Task: estimate the r²SCAN result for AgPdF<sub>4</sub> [C2/m].
Answer: largest atomic moment 0.63 μB, magnetisation 0.00 T and lead of parallel spins over the best other order -18 meV per magnetic atom

Task: estimate the an estimate of Ce³⁺'s light (r2SCAN+U ΔSCF and a learned potential's force constants, scaled to measurement) result for KNa<sub>2</sub>GdI<sub>6</sub> [C2].
Answer: estimated energy of Ce³⁺'s 5d-4f emission 3.10 eV

Q: What does r2SCAN+rVV10 give for Bi<sub>4</sub>Sb<sub>3</sub>Te(111) surface [Pm]?
A: The surface energy is 0.41 J/m².

Q: What does the study of a defect (r2SCAN, against HSE06's band edges) give for interstitial H in Zn3TeS2 [Cc]?
A: The defect's formation energy in mid-gap, under the growth that favours it is 1.98 eV.